Calculated properties

When the (101) surface plane of Y₂Au₂Sn intermetallic (P4₂/mnm) (10.7 Å thin film) is calculated with HSE06, the DOS within ~0.2 eV of E_F is 0.456 states/eV per atom. We ran r2SCAN on a film, in (001) orientation, of Nb₂Ru intermetallic (thickness t ≈ 10 Å) and found that its DOS within ~0.2 eV of E_F is 1.490 states/eV per atom. We ran r2SCAN+D3(BJ) on the (110) surface plane of Ti₄Nb₄Rh intermetallic (I4/mmm) (13.6 Å thin film) and found that its DOS within ~0.2 eV of E_F is 1.253 states/eV per atom. When a film, in (101̄1) orientation, of MgAg₃Ga₃ intermetallic (around 13 Å in thickness, indices relative to the ordered structure's axes) is calculated with WC (remark: doubtful), the DOS within ~0.2 eV of E_F is 0.266 states/eV per atom. We ran HISS on the (112̄0) surface plane of Nb₄W₂Mo₃ intermetallic (P3̄m1) (6.8 Å thin film) and found that its DOS within ~0.2 eV of E_F is 0.716 states/eV per atom. We ran PBEsol on MoWGe₂Si₂ (P4/mmm) and found that its DOS within ~0.2 eV of E_F is 0.145 states/eV per atom, its G_Hill is 170.2 GPa, its Young's modulus (Voigt–Reuss–Hill average) is 400.0 GPa, its stiffness matrix element C11 is 387.1 GPa, its stiffness matrix element C12 is 120.9 GPa and its stiffness matrix element C13 is 95.29 GPa. When a film, in (101) orientation, of Ag₂In intermetallic (film thickness ~8 Å, {610}-oriented with respect to the parent cubic axes) is calculated with PBEsol, the DOS within ~0.2 eV of E_F is 0.386 states/eV per atom. We ran LDA on the (101̄1) surface plane of lanthanum carbide LaC₈ (P6/mmm) (12.7 Å thin film) and found that its DOS within ~0.2 eV of E_F is 0.182 states/eV per atom. We ran r2SCAN on the (112̄0) surface plane of hafnium niobium tungsten nitride HfNb₂WN₄ (P6̄m2) (5.9 Å thin film) and found that its DOS within ~0.2 eV of E_F is 0.523 states/eV per atom. When the (110) surface of HgTl (Pm-3m) (13.3 Å film) is calculated with r2SCAN, the DOS within ~0.2 eV of E_F is 0.457 states/eV per atom. When the (110) surface of Ta2WCu (P4/mmm) (11.5 Å film) is calculated with HSE03 (remark: doubtful), the DOS within ~0.2 eV of E_F is 0.653 states/eV per atom. When the (101̄0) surface plane of BaPd₂Ga intermetallic (P6₃/mmc) (7.6 Å thin film) is calculated with r2SCAN+SOC (remark: doubtful), the DOS within ~0.2 eV of E_F is 0.625 states/eV per atom.